First-principles data

When H(i) migration in sinoite (disilicon dinitride oxide) (path: the lowest for long-range travel along one line, charge -1) is calculated with DFT-HSE06 (remark: not checked against measurements), the diffusion energy barrier is 0.94 eV.
When vacancy-trapped chlorine in elemental rhodium (Fm-3m) (Cl next to 12 Rh) is calculated with RPBE on rescaled r²SCAN geometries (remark: not checked against measurements; the small cell strains the interstitial, raising its energy), the binding energy of interstitial chlorine to the vacancy excluding ZPE (positive for attraction) is 3.98 eV and the Cl–vacancy binding energy (relative to interstitial Cl, positive for attraction, with r2SCAN ZPE correction) is 4.03 eV.